DFT results

Crystal & Space group & System & Functional & Remark & low-frequency dielectric constant & experiment \\
\hline
monoclinic CuGaBr4 & No. 5 & - & GGA-PBEsol & - & 5.7 & - \\
cubic ordered Zn2Si0.5Ge0.5O4 & No. 216 & - & r²SCAN & - & 11.8 & - \\
monoclinic Mg4BiAsN6 & No. 8 & in the Mg4BiSbN6 lattice & GGA-PBEsol & doubtful & 11.6 & - \\
tetragonal MgScNO & No. 123 & - & PBEsol+D3(BJ)-ATM & doubtful & 31.3 & - \\
orthorhombic ordered Mg0.25Cd0.75Se0.25Te0.25S0.5 & No. 38 & - & DFT-LDA & doubtful & 9.9 & - \\
tetragonal MgCuAgSiSe4 & No. 82 & - & GGA-PBEsol & doubtful & 10.6 & - \\
orthorhombic ordered In0.4Ga0.6P0.8As0.2 & No. 44 & - & r²SCAN & - & 12.6 & - \\
triclinic ZnGa2SeSTe2 & No. 1 & -1% isotropic strain within the (100) plane & GGA-PBEsol & doubtful & 12.3 & - \\
Na2AcYS4 & P2/m & - & r²SCAN & - & 14.1 & - \\
γ-Si3N4 & - & applied [001]–[110] shear of +5.4% & r²SCAN+D3(BJ) & - & 11.9 & unstrained Si3N4 (phase not stated): static permittivity = 7.5 (300 K) \\
orthorhombic Be2PN3 & No. 36 & +1.5% axial strain in the [001] direction & r²SCAN & - & 8.8 & - \\
cubic Zn6ZrO8 & No. 225 & - & GGA-PBEsol & doubtful & 27.8 & - \\
monoclinic Ca2VAsO7 & No. 8 & uniaxially strained by +1% along [100], zero transverse strain & r²SCAN & - & 8.3 & - \\
cubic Ba2LuPO6 & No. 225 & - & r²SCAN & - & 20.2 & - \\
hexagonal BaZnOS & No. 186 & - & r²SCAN+D3(BJ)-ATM & - & 11.4 & - \\
rhombohedral AuSiAs & No. 160 & - & GGA-PBEsol & doubtful & 14.1 & - \\